DFT results

Task: estimate the r²SCAN result for Sc6AsS3 [P21/m].
Answer: D_calc 3.72 g/cm^3, E_compound − E_competing phases 35 meV atom⁻¹, energy of cohesion 5.16 eV per atom and DOS at the Fermi level 0.57 per eV per atom

Q: What does r²SCAN give for MnRhZn6 [P4/mmm]?
A: The net spin moment is 0.0 μB/atom.

Q: What does r²SCAN give for Ni4YGe2 (201) [P42/mnm] (no spin)?
A: The vacuum work function is 4.1 eV.

Q: What does r²SCAN give for NbNdCa2O6 [Pc]?
A: The κ_L along a at room temperature (BTE, r2SCAN) is 1.69 W/(m K), the lattice contribution to the thermal conductivity along b at room temperature (Boltzmann transport, r2SCAN meta-GGA) is 1.54 W/(m K), the c-axis lattice thermal conductivity at room temperature from the Boltzmann transport equation with r2SCAN is 1.69 W/(m K), the Λ_50 at room temperature (phonon BTE, r2SCAN) is 21.8 nm, the isotopically pure average lattice thermal conductivity at room temperature (r2SCAN, BTE) is 1.64 W/(m K) and the four-phonon scattering rate of heat-carrying phonons normalized to their total rate at room temperature (Boltzmann equation, r2SCAN functional) is 21.2 %.

Task: estimate the r2SCAN linear response result for NiMg3O4 [Pm-3m] (transition: Néel).
Answer: T_N^MFA (linear response) 666 K, θ_CW (linear response) -681 K, magnon bandwidth from linear-response theory 196 meV and magnon velocity from linear response 72.0 km s⁻¹

Q: What does Meep, on r2SCAN give for Zr5CSb3 [P63/mcm]?
A: The ER of the wire-grid polarizer (WGP) at 365 nm is 29.2 dB and the wire-grid transmittance T at λ = 365 nm is 65 %.

Task: estimate the strained cells' levels (r2SCAN, without spin-orbit coupling) result for Ba3Sb2P [P-62m].
Answer: deformation potential Ξ of the conduction band 2.8 eV

Q: What does Boltzmann equation in r2SCAN, with Be's mass set to 65.4 give for Zn3BeS4 [I-42m] (temperature: 300, grain: 20, mass of: Be, mass: 65.4)?
A: The relative coherence contribution to the lattice thermal conductivity at room temperature (BTE, r2SCAN, one element's mass changed) is 0.66 %, the 4-phonon to total scattering rate ratio τ_4ph⁻¹/τ_tot⁻¹ for heat-carrying modes with one element's mass rescaled (phonon BTE, r2SCAN, 300 K) is 11.8 %, the Λ_50 at room temperature (phonon BTE, r2SCAN, mass of one element changed) is 279.9 nm, the lattice thermal conductivity along the a axis at room temperature from the Boltzmann transport equation in r2SCAN with the atomic mass of one element changed is 27.01 W/(m K), the b-direction κ_ph at room temperature from the Peierls–Boltzmann equation at the r²SCAN level, with one element assigned a different atomic mass is 27.01 W/(m K) and the c-axis lattice thermal conductivity at room temperature from the Boltzmann transport equation in r2SCAN with the atomic mass of one element altered is 27.99 W/(m K).